Q: What does HSE06 on r²SCAN geometries give for a Zn atom (bonded to 5 O at 1.93 to 2.29 Å) in amorphous Ga-Zn oxide (Ga:Zn = 1:1) (defect-free, quenched sample 5) (remark: such values missed their lab check; a learned potential made the glass; the sign means little, as η is near 1)?
A: The quadrupole coupling C_Q of ⁶⁷Zn is -22.2 MHz.